When theta-Al<sub>2</sub>O<sub>3</sub> (C2/m) (+2% uniaxial strain along [001], other dimensions held) is calculated with mBJ, the harmonic mean of the directional hole effective masses is 4.211 m_0.

When unstrained CdS (phase not stated) is measured, the hole mass is 0.8 m_e (weighted average). When zinc-blende CdS (+1.5% biaxial strain in the (111) plane) is calculated with DFT (LDA), the harmonic mean of the directional hole effective masses is 0.237 m_0.

When AlAs is calculated with MS2, the harmonic mean of the directional hole effective masses is 0.284 m_0.

When SD-Li<sub>2</sub>PNO<sub>2</sub> (+3% biaxial strain in the (010) plane, other dimensions held) is calculated with DFT (PBEsol) (remark: doubtful), the harmonic mean of the directional hole effective masses is 5.497 m_0.

We ran PBE+D3(BJ) on trigonal SnSSe (P-3m1) (+1.5% biaxial strain in the (0001) plane) (remark: doubtful) and found that its harmonic mean of the directional hole effective masses is 0.613 m_0.

When tetragonal ordered Sr<sub>0.5</sub>Ca<sub>0.5</sub>SnO<sub>3</sub> (P4/mmm) is calculated with DFT (PBE) (remark: doubtful), the harmonic mean of the directional hole effective masses is 1.040 m_0.

We ran PBE+D3 on tetragonal LuNaSSe (I4<sub>1</sub>md) (+1% uniaxial strain along [110]) and found that its harmonic mean of the directional hole effective masses is 0.512 m_0, its strain energy is 0.739 meV/atom and its σ<sub>uniaxial</sub> (tensile > 0) is 1.034 GPa.

When Cd2HgF6 (Immm) (+1% biaxial strain in the (100) plane) is calculated with DFT (LDA) (remark: doubtful), the harmonic mean of the directional hole effective masses is 4.847 m_0.